First-principles data

According to HSE06, barium hexafluoronickelate(IV) (R3̄m, #166) has a computed minimum direct band gap of 3.972 eV and a directional harmonic mean hole mass ⟨1/mh*⟩⁻¹ of 3.353 mₑ.